Computed values

Within binary-encounter-Bethe (BEB) theory on G0W0 levels//ωB97X-D3(BJ), gaseous SiH3(NsBu2) (name: (di-sec-butylamino)silane (DSBAS)) (remark: not checked against measurements) is found to have an electron-impact total ionization cross section (TICS) at 70 eV of 30.2 Å², an electron-impact total ionization cross section (TICS) at 100 eV of 29.1 Å², an electron-impact total ionization cross section (TICS) at 200 eV of 22.8 Å², an electron-impact total ionization cross section (TICS) at 500 eV of 13.2 Å² and an electron-impact total ionization cross section (TICS) at 1000 eV of 7.93 Å².
Within DFT (r2SCAN), an In atom (bonded to 4 O; 3.92 Å from the defect) at interstitial H (charge +1; as a hydroxyl; nearest metals Zn at 2.5 Å, In at 2.6 Å, In at 2.7 Å, Zn at 2.9 Å and In at 3.1 Å) in amorphous In-Ga-Zn oxide (In:Ga:Zn = 2:1:2) (remark: such values missed their lab check, which had only other elements; a learned potential made the glass) is found to have a ¹¹⁵In C_Q of -161 MHz and an EFG asymmetry parameter η of 0.78.
Within r2SCAN+rVV10 with HSE06 band edges, a Cu dopant on a Cd site in Mg3CdTe4 (P-43m) (atomically ordered alloy) (remark: this method missed its lab check on levels) is found to have a ZPL energy for electron capture by the 0 charge state of 1.86 eV, an E_rel (e⁻ capture at q = 0) of 0.22 eV, an average phonon energy for electron capture in charge state 0 of 25 meV, a lower bound on the Huang–Rhys factor S for electron capture in charge state 0 of 8.8, a classical ΔEb for nonradiative electron capture at charge 0 of 3.04 eV and a spectral width of the emission at room temperature (e⁻ capture, initial q = 0) of 0.26 eV.
An O atom (bonded to 2 In and 2 Zn; 3.27 Å from the defect) at an O vacancy holding one H (charge +1; as H on metal; the missing O was bonded to 1 In, 1 Ga and 1 Zn; nearest metals Zn at 1.8 Å, In at 2.0 Å, Ga at 2.5 Å, Ga at 3.3 Å and In at 3.7 Å) in amorphous InGaZnO4 (cooled at 3 K/ps) was studied in DFT (r2SCAN) (remark: such values missed their lab check; a learned potential made the glass), where its oxygen-17 quadrupolar coupling C_Q equals 3.93 MHz and its EFG asymmetry parameter η equals 0.38.
Within rev-vdW-DF2, CH3CH2O/Ru(0001) precovered with p-cymene at a density of 0.6 nm⁻² (1.59 nm² cell, cymene: p-cymene) is found to have a q_ads (Bader) of -0.49 e, an adsorption-induced work function shift Δφ of -0.31 eV and a highest-frequency harmonic mode of the adsorbate of 3007 1/cm.
Within HSE06-D3(BJ)//r2SCAN+rVV10, the ligand transfer F* + CH3COOH → CH3COO* + HF, which hands CH3COO to a top Zn atom (originally bonded to 4 F and 1 O) on fluorinated ZnO(10-10) in the wurtzite structure, 11.9×10¹⁴ F/cm² (in-plane supercell area: 1.34 nm2) (remark: not checked against measurements; the surface is metastable, as it has a lower form) is found to have an E_ads before reaction (negative = bound) of -1.10 eV, a net reaction energy including product desorption, relative to the separated reactants of -0.26 eV, a reaction energy from the separated reactants to the adsorbed products, before desorption of -0.69 eV, a product desorption energy of 0.43 eV and an overall reaction energy for the lowest-energy surface structure found, separated reactants to separated products of -0.38 eV.
AlEt3 adsorbed on hydroxylated bixbyite In2O3(111), with 3.4 bridging OH per nm² (not dissociated, surface concentration 0.56E14 cm-2) was studied in r2SCAN+rVV10 (remark: at best metastable, as a reacted form is lower in r2SCAN+rVV10), where its surface deformation energy equals 0.29 eV, its adsorbate deformation energy equals 0.74 eV, its E_int between the deformed adsorbate and surface equals -3.32 eV and its nonlocal dispersion component of E_ads equals -0.62 eV.
A Ga atom (bonded to 5 O; 3.50 Å from the defect) at an O vacancy with one H 3.9 Å away (charge -1; as H on metal; the missing O was bonded to 2 Ga and 1 Zn; the metals nearest to the vacant site are Ga at 1.3 Å, Ga at 2.1 Å, In at 2.1 Å, Ga at 3.3 Å and Ga at 3.4 Å) in amorphous In-Ga-Zn-O (In:Ga:Zn = 1:2:1) was studied in LAK on r2SCAN geometries (remark: such values missed their lab check; a learned potential made the glass; metals trap two of the electrons, and in HSE06 such forms are almost never as stable as charge +1), where its ⁷¹Ga quadrupolar coupling constant C_Q equals 12.7 MHz.
Within LAK on r2SCAN geometries, an O atom (bonded to 4 In; 3.17 Å from the defect) at interstitial H (charge -1; as a hydroxyl; nearest metals In at 2.5 Å, In at 2.6 Å, In at 2.6 Å, Ga at 2.7 Å and Zn at 3.0 Å) in amorphous In-Ga-Zn-O (In:Ga:Zn = 5:1:3) (remark: such values missed their lab check; a learned potential made the glass; it may ionize in a larger cell; metals trap two of the electrons, and in HSE06 such forms are almost never as stable as charge +1) is found to have an oxygen-17 quadrupolar coupling C_Q of -2.76 MHz.
the reaction MoO2F2* → MoOF2* + O* on Mo(110) precovered with 3.6 C2H5 per nm² (1.12 nm² cell) was studied in harmonic transition-state theory on rev-vdW-DF2 (remark: this method missed its lab check on clean surfaces' barriers; the layer rearranges into a higher form than its reference, and a lower one may exist; may be too fast, as any rise to the separated fragments isn't counted), where its 200 °C forward rate constant, log10(k/s⁻¹) equals 10.0, its 300 °C forward rate constant, log10(k/s⁻¹) equals 10.5, its 400 °C forward rate constant, log10(k/s⁻¹) equals 10.9 and its log10 of the reactive sticking coefficient at 300 °C, neglecting site blocking by the layer equals 0.0.
interstitial H near the Ge(111)/GeO2 interface (5.8 Å from interface 1 in a-GeO2, bonded to 1 O for q = +1 and to 1 O for q = -1) was studied in hybrid DFT (HSE06) (remark: one site in one model; one charge is only metastable; includes a wider rearrangement of the stack; the H stays a proton, with its electrons on the stack's own atoms; its depth differs with its charge; this method missed its lab check; includes rebonding), where its ΔQ (+1/-1) equals 21.2 amu^½ Å.
The band of the antisymmetric N-H stretch of NH2 bonded to Si (2 modes per cell) at the reacting site before the step N-H* + Hf(NEtMe)4 → N-Hf(NEtMe)3* + HNEtMe on fully passivated Si(100)-2×1 with one NH2 on each dimer atom along one side of the row and one H on each along the other (slab model with a cell area of 1.2 nm²) was studied in r2SCAN+rVV10, where its mean bond length ⟨r⟩ of the stretching bonds equals 1.013 Å and its Cartesian interatomic force constant along the bond equals 41.3 eV/Å².
Within HSE06+D3(BJ), W_Hf near the interface of monolayer WSe2 capped with amorphous HfO2 (d = 2.7 Å from interface 1 into a-HfO2, local coordination 7 × O) (remark: one site in one model) is found to have a total spin magnetic moment (q = +2) of 0.00 μB, a nearest-neighbour distance of the W atom (W–O), q = +2 of 1.785 Å and an IAO-based partial atomic charge on W at total charge +2 of 2.04 e.
Within HSE06 on r2SCAN geometries, an O atom (bonded to 2 In and 2 Zn; 3.92 Å from the defect) at an O vacancy with one H 3.5 Å away (charge -1; as H on metal; the missing O was bonded to 1 In and 3 Zn; the metals nearest to the vacant site are Zn at 1.5 Å, Zn at 2.0 Å, Zn at 2.1 Å, In at 2.1 Å and In at 3.5 Å) in amorphous In-Zn-O with In:Zn = 1:3 (remark: such values missed their lab check; a learned potential made the glass; it may ionize in a larger cell; metals trap two of the electrons, and in HSE06 such forms are almost never as stable as charge +1; the sign means little, as η is near 1) is found to have an oxygen-17 quadrupolar coupling C_Q of -2.76 MHz.
An O atom (bonded to 1 In, 1 Ga and 2 Zn; to 1 Ga and 2 Zn without the defect; 3.84 Å from the defect) at interstitial H (charge +1; as a hydroxyl; nearest metals Ga at 2.4 Å, Zn at 2.4 Å, Zn at 2.6 Å, In at 2.6 Å and In at 2.7 Å) in amorphous In-Ga-Zn-O (In:Ga:Zn = 3:2:1) was studied in DFT (r2SCAN) (remark: such values missed their lab check; a learned potential made the glass), where its oxygen-17 quadrupolar coupling C_Q equals -3.89 MHz and its EFG asymmetry parameter η equals 0.87.
A Ti dopant on a B site in c-boron nitride (q = +1) was studied in r2SCAN + T-matrix (remark: not checked against measurements; the defect's scattering is probably a little low; a charged defect's resonance can depend on the cell's size), where its lowest resonant phonon-scattering frequency, sharp or broad, from the scattering phase shifts equals 6.7 THz.
Within rev-vdW-DF2, TaH3(ads) → TaH2(ads) + H(ads) on ε-TaN(10-11) (N termination) (remark: this method puts whole depositions too far uphill) is found to have a reaction energy for separately adsorbed reactants and products of -0.30 eV.
Within r2SCAN ΔSCF on r2SCAN+rVV10 geometries, a surface F atom (bonded to Zr of the adsorbate; accepting 3 H bonds from N; 0.4 Å above the adsorbate-free surface's top heavy atom) beside reacted Zr(NMe2)4 (split into C6H18FN3Zr (with F from the slab, with no bond to the surface) and C2H6N (on Si)) on β-Si3N4(0001) carrying 6.0 F nm⁻² and 6.0 NH nm⁻² (adsorbed at an areal density of 0.67/nm²) (remark: its lab check passed, but had no case like this; other products may be lower) is found to have an EB(F 1s) (adsorbate-free surface E_vac = 0, calibrated to one experimental line) of 689.67 eV.
Within r2SCAN on r2SCAN+rVV10 geometries, a C atom (bonded to 3 H and Si; one of 3 alike) of intact adsorbed SiMe3(NMe2) on pristine hexagonal La2O3(0001) (adsorbed at an areal density of 0.83/nm²) is found to have a Q_Bader of C (ground state) of -0.72 e and a highest minus lowest initial-state C 1s core-level shift (CLS) among like atoms of 0.10 eV.
the reaction CH3* → CH2* + H* on Si-terminated TaSi2(10-12) precovered with 7.9 CH3 per nm² (periodic surface cell of 1.53 square nanometres) was studied in rev-vdW-DF2 (remark: this method missed its lab check on clean surfaces' barriers; the layer has a lower arrangement that the search missed; the surface itself rearranges; the layer rearranges into a higher form than its reference, and a lower one may exist), where its ΔEa,app (covered − clean), with gas-phase reference states equals 0.70 eV.
Within HSE06 on r2SCAN geometries, a Zn atom (bonded to 4 O; 3.63 Å from the defect) at an O vacancy holding one H (charge +1; as H on metal; the missing O was bonded to 2 In and 2 Zn; nearest metals Zn at 1.9 Å, In at 2.1 Å, In at 2.2 Å, Zn at 2.7 Å and Zn at 3.4 Å) in amorphous In-Zn oxide (In:Zn = 1:2) (remark: such values missed their lab check; a learned potential made the glass; includes a lasting rearrangement of the glass) is found to have a ⁶⁷Zn quadrupole coupling constant (C_Q) of 13.2 MHz.
Within hybrid DFT (HSE06), the C self-interstitial next to F in an interstitial position in 4H-carborundum (most favourable atomic arrangement for each defect charge) (remark: not checked against measurements) is found to have a V_rel (q = -2, EF = VBM) of 17.9 Å3, a relaxation volume at charge -2, Fermi level at the bottom of the conduction band of 17.1 Å3, a strain derivative of the defect formation energy, dE_f/dε, for biaxial tension in the (001) plane, q = -2, EF at the VBM of -485 meV/%, a strain sensitivity of the defect formation energy under [100] uniaxial tensile stress, signed minimum over orientations (q = -2, Fermi level at VBM) of -258 meV/% and a max. dE_f/dε over orientations (uniaxial stress ∥ [100], tensile ε > 0, q = -2, EF = E_VBM) of -159 meV/%.
Vacancy-assisted La migration in Ru2Al3 (I4/mmm) (occupying the Ru lattice site, associated with a missing Ru atom) was studied in RPBE on r2SCAN geometries (remark: not checked against measurements; activation energies built on it missed their lab check), where its activation energy for migration within the (001) plane equals 3.76 eV, its Em (3D), upper bound equals 7.63 eV and its E_saddle,max (solute hops) − E_min (solute–vacancy pair) equals 3.76 eV.
Within rev-vdW-DF2//r2SCAN+rVV10, the reaction O-SiH3* + H2O → O-SiH2(OH)* + H2 (co-reactant's ligand exchange; following O-H* + SiH3(NiPr2) → O-SiH3* + HNiPr2; the grafted Si is bonded to two O of the surface) on hydroxylated monoclinic HfO2(-111), with 2.3 terminal OH and 2.3 bridging OH per nm² (1.31 nm² cell) (remark: not checked against measurements; a state may be no true minimum) is found to have a reaction energy from isolated reactants to adsorbed products (before desorption) of -1.80 eV and a desorption energy of the gas-phase product of 0.14 eV.